LaCl3(10-10), top La atom (originally bonded to 8 Cl) carrying 2 C2H5 (the surface has 2 Cl fewer), 1.96 nm² cell | r2SCAN+rVV10 | Bader net atomic charge (NAC) of La: 2.08 e | total Bader charge on the ligands: -1.12 e | outward displacement Δz of the lanthanum atom: -0.11 Å | d_min(La–surface): 2.90 Å | number of surface atoms still bonded to the La atom: 6